Computed values

a constant relaxation time in r²SCAN with spin-orbit coupling gives ordered Rb0.5Li0.5CdBi (P-3m1, No. 164) (temperature: 300) a Seebeck coefficient S at room temperature and zero doping of -57 uV/K.
a constant relaxation time in r²SCAN with spin-orbit coupling gives SnTb3LiTe3 (Pm-3m, No. 221) (temperature: 300) a Seebeck coefficient S at room temperature and zero doping of -7 uV/K.